Calculated properties

Formula	System	Method	Remark	Shortest Ge-S distance (Ge with 3 neighbors) [Å]	Longest Ge-S distance (Ge with 3 neighbors) [Å]
single-layer GeS with the SnS-type structure	under +4% biaxial strain, relaxed from a polar initial structure	r²SCAN+rVV10	not checked against measurements	2.40	2.45